Simulation summary

At the r2SCAN+rVV10 level, a neutral gallium-on-iron antisite (Ga<sub>Fe</sub>) in GaCoFeSi (F-43m) (pure-element reservoirs, 32-atom supercell) (remark: doubtful) shows a formation enthalpy of 2.06 eV.
According to PET-OMat-S (machine-learned potential), Au<sub>2</sub>Rh<sub>6</sub>Ti (Immm) has an isotropic aggregate V<sub>S</sub> of 2.612 km/s and a Debye temperature (elastic) of 352.8 K.
At the SevenNet-l3i5 (machine-learned potential) level, a neutral Yb vacancy (next to 7 Au, 6 Sn and 1 Yb) in Yb2Au3Sn2 (C2/m) (42-atom cell, from the pure elements) shows a formation enthalpy of 2.45 eV.
According to PET-OMAD-S+D3(BJ) (machine-learned potential), ZnCd<sub>3</sub>S<sub>3</sub>Te (P3m1) has an enthalpy of formation of -0.55 eV atom⁻¹.
According to DFT-r2SCAN, the (100) surface of BaAg2Bi2 (P4/nmm) (7.4 Å film) has a mean distance to the closest neighbouring atom of 3.002 Å, a z<sub>max</sub> − z<sub>min</sub> of the slab's atomic positions of 5.479 Å and a shortest interatomic distance d<sub>min</sub> of 2.840 Å.
At the HISS level, a sheet of Ta2BSe2 (R-3m) (1 layer) shows a calculated band gap of 0.00 eV.
At the r2SCAN+D3(BJ) level, a freestanding sheet of TeAsCl (P6<sub>3</sub>mc) (thickness 1 layer) shows a calculated lowest direct band-gap energy E<sub>dir</sub> of 2.304 eV.
At the DFT-HSE06 level, a neutral tellurium monovacancy (V<sub>Te</sub>) (next to 3 Be and 1 Zn) in Zn<sub>2</sub>HgBe<sub>3</sub>Te<sub>6</sub> (P3m1) (36-atom simulation cell) shows a calculated largest energy gap near the Fermi level of 1.182 eV and a calculated ε(lowest unoccupied) − ε(highest occupied) of 1.182 eV.
At the DFT-HSE06 level, a substitutional iridium dopant (Ir<sub>Fe</sub>) in Fe (iron) (Fm-3m) (on 1 of 27 sublattice sites) shows a D(E) averaged from about 0.4 eV below to about 0.4 eV above E<sub>F</sub> of 0.535 states/eV per atom, a degree of spin polarisation around E<sub>F</sub> of -56.31 % and a maximum local spin moment of 3.233 Bohr magnetons.
At the DFT-HSE06 level, ZnMgSSe (P6<sub>3</sub>mc) shows a calculated lowest direct band-gap energy E<sub>dir</sub> of 3.106 eV.
According to DFT (LDA), a freestanding sheet of ZrTe<sub>3</sub> (zirconium tritelluride) (P2<sub>1</sub>/m) (3L) has a D(E) averaged from about 0.2 eV below to about 0.2 eV above E<sub>F</sub> of 0.303 states/eV per atom.
At the r2SCAN-L level, Ni<sub>2</sub>Fe<sub>7</sub> (P-3m1) (remark: doubtful: it includes the strain energy of another functional's geometry) shows an enthalpy of formation of 0.00 eV atom⁻¹.
According to DFT-r2SCAN, a calcium dopant on an indium site (Ca<sub>In</sub>) in D019 InTi<sub>3</sub> (on 1 of 6 sublattice sites) has a substitutional energy of 3.35 eV.
According to DFT-HSE06, In<sub>4</sub>CoPd (P4/mmm) has a calculated band gap of 0.00 eV.
According to DFT-r2SCAN, TaB (tantalum monoboride) (Fm-3m) has a D(E) averaged from about 0.4 eV below to about 0.4 eV above E<sub>F</sub> of 0.187 states/eV per atom.
At the DFT-r2SCAN level, Ga<sub>3</sub>Zn<sub>3</sub>Hf (R-3m) shows a length of lattice vector a of 5.498 Å and a c lattice constant of 14.20 Å.
According to vdW-DF-C09, a (001)-oriented tetragonal sodium tetrahydroborate surface (P4<sub>2</sub>/nmc) (t<sub>film</sub> = 11.6 Å) has a conduction band minimum below the vacuum level of 0.58 eV.
According to HSE12, a niobium dopant on a tantalum site (Nb<sub>Ta</sub>) in GaCoTaLi (F-43m) (on 1 of 8 sublattice sites) has a calculated largest energy gap near the Fermi level of 1.763 eV and a calculated ε(lowest unoccupied) − ε(highest occupied) of 1.763 eV.
At the DFT-HSE06 level, a bromine dopant on a tellurium site (Br<sub>Te</sub>) in Pt<sub>2</sub>Se<sub>3</sub>Te (P2/m) (on 1 of 4 sublattice sites) shows a D(E) averaged from about 0.4 eV below to about 0.4 eV above E<sub>F</sub> of 0.251 states/eV per atom.
At the HSE03 level, InK<sub>3</sub>Br<sub>4</sub> (I4/mmm) shows a calculated band gap of 3.01 eV.
According to optB88-vdW, a selenium dopant on an arsenic site (Se<sub>As</sub>) in GaInPAs (P222<sub>1</sub>) (on 1 of 8 sublattice sites) (remark: doubtful: it includes the strain energy of another functional's geometry) has a substitutional energy of 0.08 eV.
According to DFT-HSE06, an iridium dopant on a silicon site (Ir<sub>Si</sub>) in 2H-silicon carbide (P6<sub>3</sub>mc) (x_Ir = 6.25%) has a calculated largest energy gap near the Fermi level of 1.134 eV, a calculated ε(lowest unoccupied) − ε(highest occupied) of 0.761 eV, a total spin magnetic moment of the cell of 1 Bohr magnetons and a maximum local spin moment of 0.295 Bohr magnetons. When undoped SiC (2H, P63mc) is measured, the band gap is 3.3 eV (298 K, indirect, approximate).
According to r2SCAN0, a carbon dopant on a germanium site (C<sub>Ge</sub>) in GeSi<sub>11</sub> (C222) (on 1 of 4 sublattice sites) has a calculated largest energy gap near the Fermi level of 1.837 eV and a calculated ε(lowest unoccupied) − ε(highest occupied) of 1.837 eV.
According to DFT-PBEsol, a titanium dopant on a vanadium site (Ti<sub>V</sub>) (site 1 of 2) in Mo<sub>4</sub>V<sub>3</sub>Ta (Pmmm) (on 1 of 12 sublattice sites) has a substitutional energy of 0.22 eV.
According to DFT-r2SCAN, In<sub>2</sub>ZnPdPt<sub>2</sub>Hf<sub>3</sub> (Amm2) has an enthalpy of formation of -0.81 eV atom⁻¹.
According to DFT-PBEsol, a copper dopant on a tungsten site (Cu<sub>W</sub>) in D019 Ir<sub>3</sub>W (on 1 of 6 sublattice sites) has a substitutional energy of 1.61 eV.
At the DFT (LDA) level, a (110)-oriented Mo<sub>3</sub>GeSi<sub>5</sub> surface (Imm2) (t<sub>film</sub> = 12.2 Å) shows a workfunction of 4.75 eV.
According to DFT-r2SCAN, an indium dopant on a tin site (In<sub>Sn</sub>) in Sn<sub>3</sub>Ca<sub>4</sub>GeN<sub>8</sub> (R-3m) (on 1 of 6 sublattice sites) has a length of lattice vector a of 6.544 Å, a c lattice constant of 16.44 Å, a mean distance between the dopant and its 6 nearest neighbours of 2.290 Å and a change in cell volume per atom of 0.514 %.
According to HSE03, a neutral arsenic-on-copper antisite (As<sub>Cu</sub>) (4-fold site) in Cu<sub>3</sub>MgBa<sub>2</sub>As<sub>4</sub> (P-4m2) (30-atom simulation cell) has a D(E) averaged from about 0.4 eV below to about 0.4 eV above E<sub>F</sub> of 0.196 states/eV per atom.
According to MACE-MPA-0+D3(BJ) (machine-learned potential), an oxygen dopant on a nitrogen site (O<sub>N</sub>) (site 1 of 6) in AlInSc<sub>4</sub>N<sub>6</sub> (P3m1) (on 1 of 24 sublattice sites) has a substitutional energy of -2.96 eV.
According to r2SCAN+rVV10, the (001) surface of Mn3Fe4 (I4/mmm) (9.8 Å film) has a magnetic moment of 2.63 μ_B/atom.
At the r2SCAN+D3(BJ) level, a neutral sulfur monovacancy (V<sub>S</sub>) (site 4 of 4) in ZnHgCdS<sub>3</sub> (P1) (pure-element reservoirs, 24-atom supercell) (remark: doubtful: it includes the strain energy of another functional's geometry) shows a formation enthalpy of 2.86 eV.